Simulation summary

willemite-II Si3N4 in I-43d, -2.4% biaxial strain in the (111) plane / GGA-PBE / calculated band gap 3.95 eV [expt.: unstrained Si3N4 (amorphous): band gap = 5.0 eV (stoichiometric)]
scheelite hafnium germanate, uniaxial strain ∥ [100]: -0.5% / GGA-PBE / calculated band gap 4.09 eV